formula & case & functional & remark & C 1s core-level shift (CLS) referenced to C coordinated by 3 H and Al in the free Al(CH3)2(OiPr) molecule [eV] & initial-state part of the C 1s shift (relative to C bonded to 3 H and Al in gaseous AlMe2(OiPr)) [eV] & final-state (screening) part of the C 1s shift (relative to C bonded to 3 H and Al in gaseous AlMe2(OiPr)) [eV] \\
\hline
amorphous SiO2 with 4.1 Si-CH3 per nm² & C atom (bonded to 3 H and Al; one of 2 alike) of intact adsorbed AlMe2(OiPr), coverage 0.69 per nm² & r2SCAN ΔSCF on r2SCAN+rVV10 geometries & not checked against measurements; one small patch, and a learned potential made the glass & -1.52 & -0.51 & -1.01 \\